Computed values

rhombohedral Cd₆BeSe₇ (space group No. 146) / PET-OMAD-S+D3(BJ) (machine-learned potential) / lowest ω_opt(Γ) (< 0 if imaginary): 40.59 cm^-1
monoclinic Cu₂Pt₂Co₃ (space group No. 12) / EAM (force field) / lowest ω_opt(Γ) (< 0 if imaginary): 62.11 cm^-1
TbInS2 (space group R-3m) / MACE-MPA-0 (machine-learned potential) / lowest ω_opt(Γ) (< 0 if imaginary): 34.40 cm^-1
cubic IrTi₃ (space group No. 225) / HSE06 (remark: not the ground state) / lowest ω_opt(Γ) (< 0 if imaginary): 165.6 cm^-1
tetragonal Al₂CS (space group No. 115) / PET-OMat-S (machine-learned potential) / lowest ω_opt(Γ) (< 0 if imaginary): 218.9 cm^-1
hexagonal NpN (space group No. 186) / LDA / lowest ω_opt(Γ) (< 0 if imaginary): 42.98 cm^-1
tetragonal Ni₂PtCoW₂ (space group No. 99) / LDA / lowest ω_opt(Γ) (< 0 if imaginary): 82.47 cm^-1
hexagonal Nb₃Zr₃Ge₂Si (space group No. 189) / SevenNet-0 (machine-learned potential) / lowest ω_opt(Γ) (< 0 if imaginary): 51.58 cm^-1
cubic InCr₃ (space group No. 223) / SevenNet-0 (machine-learned potential) / lowest ω_opt(Γ) (< 0 if imaginary): 89.22 cm^-1
tetragonal Ti₄CuNi₂Pt (space group No. 99) / HSE06 / lowest ω_opt(Γ) (< 0 if imaginary): 46.48 cm^-1
tetragonal Ag₂USi₂ (space group No. 139) / PBEsol / lowest ω_opt(Γ) (< 0 if imaginary): 100.3 cm^-1
PdNiCuSn (space group Pmmm), +3.6% shear strain between [001] and [010] / MACE-MPA-0 (machine-learned potential) / lowest ω_opt(Γ) (< 0 if imaginary): 99.55 cm^-1
tetragonal AlCuCr (space group No. 107) / PBEsol (remark: not the ground state; doubtful) / lowest ω_opt(Γ) (< 0 if imaginary): 167.5 cm^-1
monoclinic Ba₂N₆IBr (space group No. 6) / PET-MAD-S 1.6 (machine-learned potential) / lowest ω_opt(Γ) (< 0 if imaginary): 50.83 cm^-1
monoclinic Ba₂As₂O₇ (space group No. 12) / MACE-MPA-0 (machine-learned potential) / lowest ω_opt(Γ) (< 0 if imaginary): -54.68 cm^-1
cubic AlNiTa₆ (space group No. 200) / PBEsol / lowest ω_opt(Γ) (< 0 if imaginary): 54.21 cm^-1
tetragonal Ni₆CoW (space group No. 123) / PBEsol / lowest ω_opt(Γ) (< 0 if imaginary): 140.6 cm^-1
rhombohedral Ga₂Ti₅C₃ (space group No. 166) / MACE-MPA-0 (machine-learned potential) / lowest ω_opt(Γ) (< 0 if imaginary): 82.05 cm^-1
BaScO6I (space group P312) / SevenNet-0 (machine-learned potential) / lowest ω_opt(Γ) (< 0 if imaginary): 85.49 cm^-1
monoclinic Zr₄PSe₅ (space group No. 12) / PET-OMat-S (machine-learned potential) / lowest ω_opt(Γ) (< 0 if imaginary): 68.44 cm^-1
cubic BiInRb₂Br₆ (space group No. 225) / PET-OMat-S (machine-learned potential) / lowest ω_opt(Γ) (< 0 if imaginary): -34.45 cm^-1
triclinic C₄H₁₂Br₆O₄Ta₂ (space group No. 2), at 1 gigapascals / r2SCAN+D3(BJ) / lowest ω_opt(Γ) (< 0 if imaginary): 33.09 cm^-1
cubic CdFe₄Ta (space group No. 216) / PBEsol / lowest ω_opt(Γ) (< 0 if imaginary): 147.8 cm^-1
trigonal Ca₃OTe₂ (space group No. 164) / SevenNet-0 (machine-learned potential) / lowest ω_opt(Γ) (< 0 if imaginary): 65.53 cm^-1